DFT results

Au on Ta's site in Ta2AlC (P63/mmc) was studied in DFT-r2SCAN, where its μ(Au) equals 0 μB, its Ω_rel equals 4.2 Å^3, its shortest gold-aluminum distance equals 2.48 angstrom, its shortest gold-carbon distance equals 2.78 angstrom and its shortest gold-tantalum distance equals 3.14 angstrom.
Within DFT-r2SCAN, Au_i diffusion in V2AlC (vanadium aluminum carbide) (P63/mmc) is found to have a μ(Au) at the transition state of 0 μB, a relaxation volume ΔV_rel at the transition state of 20.7 Å^3, a shortest Au–Al separation in the transition-state geometry of 2.27 angstrom and a shortest Au–V separation in the transition-state geometry of 2.54 angstrom.